Q: What does rev-vdW-DF2 give for CuZn3Ga (space group Cmcm)?
A: The density of states within about 0.2 eV of the Fermi energy is 0.212 states/eV per atom.

Q: What does HSE06 give for a Pb dopant on a Nb site (Pb_Nb) in D022 NbAl3 (1/9 substitution)?
A: The density of states within about 0.4 eV of the Fermi energy is 0.210 states/eV per atom.